DFT results

crystal  symmetry  method  result
YScFe4  F-43m, cubic  r2SCAN  color coordinate L* 81; CIE a* 1; colour coordinate b* 7; chroma C* 7
BiTeAt  P3m1, trigonal  HSE06  calculated smallest direct gap 1.50 eV; calculated electronic band gap E_g with SOC included 0.08 eV; calculated direct gap E_g,dir with spin-orbit coupling included 0.08 eV
Y6PtTe3Se2  C2/m  r2SCAN+rVV10  total spin magnetic moment with spin-orbit coupling 0.11 μB per formula unit
Sr2ZnAl  P21/m, monoclinic  r2SCAN  Al NQCC (absolute value) 7.07 MHz; highest ν_NQR(Al) 1.95 MHz
Li3PaU3S8  R-3m, rhombohedral  r2SCAN  net magnetization 0.67 μB per atom
AgBiZrS4  Imma  r2SCAN  pressure coefficient of the band gap dE_g/dP -61.1 meV/GPa; calculated band gap volume deformation potential 3.86 eV; calculated hydrostatic deformation potential of the lowest direct gap (dE/d ln V) 3.94 eV; B 63.1 GPa
Pd2Pt2Zn  Immm, orthorhombic  r2SCAN  reflectance at 450 nm 61 %; reflectance at 550 nm 66 %; reflectance at 633 nm 70 %; reflectance at 650 nm 71 %
TiCo2Pt  P4/mmm, tetragonal  r2SCAN  μ_Ti -0.59 μB; μ_Co 1.44 μB
La11Y5O24  C2  r2SCAN  mean Bader atomic volume of lanthanum 19.9 Å³; mean Bader atomic volume of yttrium 13.5 Å³; mean Bader atomic volume of oxygen 16.9 Å³
Sc4NbZn5  P4/mmm, tetragonal  r2SCAN  mean Bader atomic volume of scandium 12.1 Å³; mean Bader atomic volume of niobium 18.4 Å³; mean Bader atomic volume of zinc 22.3 Å³
ScHfZr2P4  P2/m, monoclinic  r2SCAN  interband part of Im ε(ω) at a photon energy of 3 eV 10; interband part of Im ε(ω) at a photon energy of 5 eV 9.7
BaLaPd4  F-43m, cubic  r2SCAN  number of electrons in occupied 4d states per Pd atom 9.4; occupied Pd 4d band centre relative to E_F -3.02 eV
CaGeSiO5  C2/c  r2SCAN  elastic modulus c11 239 GPa; elastic modulus c12 87.2 GPa; elastic modulus c13 78.2 GPa; elastic modulus c22 371 GPa; elastic modulus c23 105 GPa; elastic modulus c33 307 GPa
Cs3KNp2Se6  C2/m, monoclinic  HSE06  calculated smallest direct gap 1.76 eV
Pt5AgP  P4/mmm, tetragonal  r2SCAN  rigidity modulus 57.0 GPa; modulus of elasticity in tension 158 GPa; transverse contraction ratio 0.38; density ρ 17 g cm⁻³; B 221 GPa; universal anisotropy 1.2
Fe2IrAl  F-43m, cubic  r2SCAN + SOC  orbital moment μ_L of Ir for spins parallel to the a axis 0.046 μB; orbital moment μ_L of Al for spins parallel to the a axis 0.005 μB